With r²SCAN, we obtain for tetragonal Ge2IrLaPd in P4/nmm an EFG tensor eigenvalue Vzz for La of 5.65 ×10²¹ V/m², a (Vxx − Vyy)/Vzz at the La site of 0.00, a magnitude of CQ(La) of 28.1 MHz, a highest La NQR frequency of 6.03 MHz, an EFG tensor eigenvalue Vzz for Pd of 5.46 ×10²¹ V/m² and a (Vxx − Vyy)/Vzz at the Pd site of 0.00.
Calculations on BaMg2Rh in Cmcm with r²SCAN yield an EFG tensor eigenvalue Vzz for Ba of 8.77 ×10²¹ V/m², a (Vxx − Vyy)/Vzz at the Ba site of 0.74, a magnitude of CQ(Ba) of 50.0 MHz, a highest Ba NQR frequency of 27.2 MHz, an EFG tensor eigenvalue Vzz for Mg of 1.69 ×10²¹ V/m² and a (Vxx − Vyy)/Vzz at the Mg site of 0.27.